{"formula": "GaSrSiH", "sg": "No. 156", "case": "under biaxial strain of +1.2% in the (101̄0) plane", "xc": "DFT (PBEsol)", "strain energy E_s [meV per atom]": 1.456, "mean in-plane stress σ_∥ (positive = tensile) [GPa]": 1.306}
{"formula": "Mn₂VZrHf₂Si₄", "sg": "No. 8", "case": "uniaxial [010] strain of +0.8%", "xc": "PET-OMAD-S (machine-learned potential)", "strain energy E_s [meV per atom]": 0.465, "uniaxial stress σ (positive in tension) [GPa]": 1.302}